[DFT-HSE06] FeLiO3 (100) surface in Pnna, 4.8-Å-thick slab (remark: not the ground state; doubtful: it includes the strain energy of another functional's geometry): surface energy γ = 1.0 J m-2
[DFT-HSE06] HgMgS2 in Pmc2_1: calculated maximum gap around the Fermi energy = 2.209 eV, calculated energy gap between occupied and unoccupied states = 2.209 eV
[DFT-PBEsol] Mn2Sc2CSi2 (100) surface in I4/mmm, 3.8-Å-thick slab: surface energy γ = 2.0 J m-2
[DFT-r2SCAN] CrLiRbO4 in P6_3, Zn incorporated on the Li sublattice, 1-in-6 replacement: lattice parameter a = 5.376 Å, c = 9.209 Å, average nearest-neighbor distance at the 4-coordinate dopant site = 1.926 Å, change in average atomic volume = 0.647 %
[DFT-PBEsol] WMo in R3, neutral W vacancy (14-fold site), 32-atom cell, W-rich: defect formation enthalpy ΔHf = 3.7 eV
[DFT-r2SCAN] L12 CuAu3: density of states within about 0.4 eV of the Fermi energy = 0.260 states/eV per atom
[HSE03] Bi5SbS3Te6, neutral S vacancy (site 2 of 3) in a sheet, 30 atoms/cell (remark: doubtful: the cells may differ in a second way, such as a distortion that only some of them made, so their differences needn't come from the stated change): ionization potential (IP) = 5.2 eV
[DFT-HSE06] PtK2RbO4 (100) surface in I-4m2, 15.8-Å-thick slab: work function φ = 4.9 eV
[DFT (LDA)] In2ScYN4 in C2/m, neutral Sc-on-In antisite defect (site 2 of 2), 32 atoms/cell: calculated maximum gap around the Fermi energy = 1.015 eV, calculated energy gap between occupied and unoccupied states = 1.015 eV
[DFT-r2SCAN] NiNbZrSi2 (001) surface in C2/m, 8.2-Å-thick slab: work function φ = 3.4 eV
[TASK] Zr3HfS8 in R-3m: CBM effective mass = 0.56 m_0
[DFT-HSE06] Al3Cu2Ir2Ru3 in P-1, neutral Ru vacancy (14-fold site), relative to the pure elements, supercell of 30 atoms (remark: doubtful: it includes the strain energy of another functional's geometry): defect formation enthalpy ΔHf = 1.0 eV
[r2SCAN+D3(BJ)] Ga2Sr5 (001) surface in C2/c, 8.1-Å-thick slab: density of states within about 0.2 eV of the Fermi energy = 1.090 states/eV per atom
[DFT-r2SCAN] Pt5Fe4 (110) surface in I4/mmm, 17.0-Å-thick slab: surface energy γ = 2.3 J m-2
[DFT-HSE06] SrRu2SiP in I4mm, Cu substituting for Ru, 1 in 10: substitutional energy = 1.6 eV
[r2SCAN+D4] Al2InAs3 (010) surface in Cc, 18.5-Å-thick slab: electron affinity (EA) = 4.0 eV
[r2SCAN+rVV10] SrNiTeO6 in P312, neutral O vacancy, 27-atom cell: M_tot per cell = 2 μB, highest spin moment of any atom = 0.857 μB
[PBEsol+SOC] NiCoRu2 in P-6m2: magnetic moment per atom = 0.2 μB per atom
[DFT-r2SCAN] Pd4PtTa2 (100) surface in C2/m, 4.4-Å-thick slab: average distance from each atom to its closest neighbor = 2.630 Å, distance between the top and bottom atomic planes of the slab = 3.604 Å, smallest interatomic separation = 2.604 Å
[DFT-HSE06] calcium iridate in Cmcm, S incorporated on the O sublattice (4-fold site), 1-in-18 replacement: density of states within about 0.4 eV of the Fermi energy = 0.225 states/eV per atom
[DFT-PBEsol] PtK2I4 in P4/mmm (remark: doubtful: differences from other cells or methods may come from unequal k-meshes, smearings or other settings): mean high-frequency relative permittivity = 3.624
[DFT-r2SCAN] Y6Rh2Al5InGe4 in Amm2: mass density = 5.898 g/cc, average distance from each atom to its closest neighbor = 2.748 Å, lattice parameter a = 8.488 Å, unit cell dimension b = 12.06 Å, c = 7.041 Å, Al–neighbour distance averaged over the 6 closest atoms = 2.727 Å
[DFT-PBEsol] Zn3Hf5 in P4/mmm: density of states within about 0.2 eV of the Fermi energy = 0.659 states/eV per atom, VRH shear modulus G = 53.41 GPa, isotropic Young's modulus in the Voigt–Reuss–Hill (VRH) scheme = 139.7 GPa, C11 = 179.5 GPa, C12 = 75.57 GPa, C13 = 108.8 GPa
[PET-OMat-S (machine-learned potential)] Mg2Pb2SnS5 in R3m: VRH shear modulus G = 31.22 GPa, isotropic Young's modulus in the Voigt–Reuss–Hill (VRH) scheme = 79.68 GPa, C11 = 90.68 GPa, C12 = 37.70 GPa, C13 = 43.68 GPa, C33 = 105.2 GPa
[r2SCAN+D4] SrH2S2 in P-3m1, isolated sheet, 2-layer slab: electron affinity (EA) = 1.2 eV
[DFT-HSE06] OsRuAl4 in Pmc21: calculated band gap = 0.0 eV
[r2SCAN+D3(BJ)] Ca2SCl2 in R-3m, sheet, 1 layer: E_form = -2.6 eV atom⁻¹
[HISS] CuAuRb2Te2, (100)-cut slab, ~8 Å thick, indexed on the ordered crystal's axes, outermost Rb replaced by Cs: optical absorption of the free-standing film at λ = 193 nm = 13.85 %
[DFT-r2SCAN] MnMgF4 (001) surface in C2/c, 5.5-Å-thick slab: highest spin moment of any atom = 4.413 μB
[PET-OMat-S (machine-learned potential)] indium gallium zinc oxide in R3m, Be incorporated on the Zn sublattice, 1-in-7 replacement: substitutional energy = -1.8 eV
[r2SCAN-L] Fe2TiSr3O9 in P-3m1, Ru incorporated on the Fe sublattice, 1-in-6 replacement (remark: doubtful: it includes the strain energy of another functional's geometry): substitutional energy = 1.1 eV
[r2SCAN+D3(BJ)-ATM] Bi2SeO6 (110) surface in Ccce, 10.7-Å-thick slab: surface energy γ = 0.4 J m-2